crystal  space group  system  theory  remark  C_Q(¹¹⁵In) [MHz]  integrated spin magnetization in the atom's Voronoi volume [electrons]
bixbyite In2O3  Ia-3  W on In's site next to a vacancy of In, charge +1, spin 1/2, on the In site with 6 O at a mean 2.18 Å and the In site with 6 O at a mean 2.19 Å, about C1 symmetry, nucleus: In with 6 O at 2.13 to 2.22 Å, 4.15 Å from the atom with the most spin  r2SCAN on HSE06 geometries  this charge is never the stable one  156  0.000